pristine TiN (100) facet, F atom (bonded to Ti of the surface; one of 3 alike) of reacted NF3 (split into N (on N and Ti) and 3 × F (on Ti)), adsorbate coverage of 0.86 per nm²
functional: r²SCAN+rVV10
remark: other products may be lower
bond length F-Ti (to the surface): 1.80 Å
height above the adsorbate-free surface's top heavy atom: 1.9 Å